First-principles data

Cu2F3 (Imm2) by r²SCAN+U → optical reflectivity R at 450 nm 5 %, optical reflectivity R at 550 nm 9 %, optical reflectivity R at 633 nm 10 %, optical reflectivity R at 650 nm 9 %
Ga2ScCa (Amm2) by r2SCAN → optical reflectivity R at 450 nm 44 %, optical reflectivity R at 550 nm 50 %, optical reflectivity R at 633 nm 55 %, optical reflectivity R at 650 nm 55 %
Ni6AsTe2 (I4mm) by r2SCAN → optical reflectivity R at 450 nm 41 %, optical reflectivity R at 550 nm 50 %, optical reflectivity R at 633 nm 54 %, optical reflectivity R at 650 nm 55 %
NbTi5N6 (C2/m) by r2SCAN → optical reflectivity R at 450 nm 46 %, optical reflectivity R at 550 nm 80 %, optical reflectivity R at 633 nm 88 %, optical reflectivity R at 650 nm 89 %
Co4Ni4Ir (I4/mmm) by r2SCAN → optical reflectivity R at 450 nm 64 %, optical reflectivity R at 550 nm 65 %, optical reflectivity R at 633 nm 68 %, optical reflectivity R at 650 nm 69 %
PuScSe2 (R-3m) by r2SCAN → optical reflectivity R at 450 nm 17 %, optical reflectivity R at 550 nm 47 %, optical reflectivity R at 633 nm 57 %, optical reflectivity R at 650 nm 58 %
CuScB4 (Pbam) by r2SCAN → optical reflectivity R at 450 nm 41 %, optical reflectivity R at 550 nm 39 %, optical reflectivity R at 633 nm 44 %, optical reflectivity R at 650 nm 45 %
YMg2Au2 (P21/m) by r2SCAN → optical reflectivity R at 450 nm 53 %, optical reflectivity R at 550 nm 57 %, optical reflectivity R at 633 nm 63 %, optical reflectivity R at 650 nm 64 %